Simulation summary

We ran HSE on cubic CdO2 in Pa-3 and found that its computed VBM–CBM gap is 3.1 eV.